Ru(0001), with a quarter layer of O in hcp hollows (2×2), band of the C-C stretch of CH bonded to two C and Ru (mixed with the bend of CH bonded to two C and Ru; the 2nd highest in wavenumber of 4 such; 2 modes per cell) at the reacting site after the step RuCp2 → Ru(C5H5)* + C5H5*, cell area 1.0 nm²
functional: rev-vdW-DF2
remark: not checked against measurements; another conformer than in r2SCAN+rVV10; the product may have lower forms
absolute IR intensity A per cell (E-field perpendicular to the surface): 0.0 km/mol

Si(100)-(2×1):H with one H bonded to each Si of every dimer, band of the scissor of CH2 bonded to C and Si (one mode per cell) at the reacting site after the step Si-H* + Si(nPr)Cl3 → Si-Si(nPr)Cl2* + HCl, cell area 1.2 nm²
functional: DFT-PBEsol
remark: not checked against measurements; the product may have lower forms
absolute IR intensity A per cell (E-field perpendicular to the surface): 1.0 km/mol

OH-terminated α-cristobalite SiO₂(101) with 4.9 single Si-OH groups per nm², band of the Si-O stretch of OH bonded to Hf and Si (one mode per cell) at the reacting site after the step Hf-O-H* + SiH(NMe2)3 → Hf-O-SiH(NMe2)2* + HNMe2 (earlier: HfCl4 binds at O-H and loses Cl as HCl, then H2O replaces the grafted group's Cl with OH, releasing HCl (three times)), cell area 1.6 nm²
functional: DFT-PBEsol
remark: not checked against measurements; the product may have lower forms
absolute IR intensity A per cell (E-field perpendicular to the surface): 46 km/mol

β-Si₃N₄(10-10) with surface densities of 4.5 nm⁻² for NH₂ and 4.5 nm⁻² for NH, band of the bend of NH bonded to Hf and Si (one mode per cell) at the reacting site after the step N-H* + Hf(NMe2)4 → N-Hf(NMe2)3* + HNMe2, cell area 1.3 nm²
functional: DFT-PBEsol
remark: not checked against measurements; the product may have lower forms
absolute IR intensity A per cell (E-field perpendicular to the surface): 33 km/mol

amorphous InGaZnO₄ slab bearing 6.9 OH per square nanometer of surface, band of the bend of OH bonded to two Zn (the higher in wavenumber of 2 such; one mode per cell) at the reacting site before the step O-H* + Si(OEt)4 → O-Si(OEt)3* + EtOH, cell area 1.2 nm²
functional: DFT-PBEsol
remark: not checked against measurements; one small patch, and a learned potential made the glass; rough, from few k-points
total in-plane IR intensity per cell (both components added): 86 km/mol